- rhombohedral SnSi4C5 in R3m, neutral Si monovacancy (VSi) (site 2 of 4), 40 atoms per supercell: GGA-PBEsol mean outward NN displacement Δr around the defect 0.248 angstrom, maximum atomic displacement in the host lattice 0.290 angstrom
- monoclinic Ti4Ni4SiGe3 in Pm: GGA-PBE density of states N(E) averaged over approximately EF ± 0.4 eV 0.579 states/eV per atom, mixing energy relative to TiNiGe and TiNiSi in the Pnma structure -0.272 meV atom⁻¹
- rhombohedral ScGeBiTe4 in R3m, two-dimensional structure, 2L: rev-vdW-DF2 average nearest-neighbor distance ⟨dNN⟩ 2.965 angstrom, out-of-plane distance between the outermost atoms 24.57 angstrom, mean interlayer distance 13.85 angstrom
- 4H-Ag in P63/mmc, Pt substituting for Ag (site 2 of 2), 25% Pt: r²SCAN unit-cell parameter a 2.832 angstrom, c lattice constant 9.559 angstrom, avg. dopant–NN distance (12 neighbors) 2.853 angstrom, change in average atomic volume -4.298 %
- monoclinic TaSnSe4 in P2/m, two-dimensional structure, 1-layer: PBE+D3(BJ) cleavage energy Ecl 0.4 J/m²
- trigonal InAlSbAs in P3m1: vdW-DF-C09 (remark: doubtful: it includes the strain energy of another functional's geometry) formation enthalpy -0.2 eV/atom
- MoTiSe2Te2 in P3m1, neutral Te-on-Ti antisite, 24-atom cell: r2SCAN+D3(BJ) density of states N(E) averaged over approximately EF ± 0.4 eV 0.283 states/eV per atom
- tetragonal CsFe2As2 (101) surface in I4/mmm, 3.6 Å thick film: PW91 density of states N(E) averaged over approximately EF ± 0.2 eV 0.733 states/eV per atom, spin polarization ratio near the Fermi energy -62.89 %, maximum spin magnetic moment on a single atom 2.288 Bohr magnetons